Calculated properties

| Crystal | Space group | Case | Functional | Length of the most stretched Si–Si bond at 0% shear strain [Å] | Length of the most stretched Si–Si bond at 1.4% shear strain [Å] | Length of the most stretched Si–Si bond at 3.5% shear strain [Å] | Length of the most stretched Si–Si bond at 7% shear strain [Å] | Length of the most stretched Si–Si bond at 10.5% shear strain [Å] | Length of the most stretched Si–Si bond at 14% shear strain [Å] |
|---|---|---|---|---|---|---|---|---|---|
| Si | #227 | shear plane (001), shear direction [110], remaining stresses zero | r2SCAN | 2.356 | 2.363 | 2.375 | 2.397 | 2.419 | 2.442 |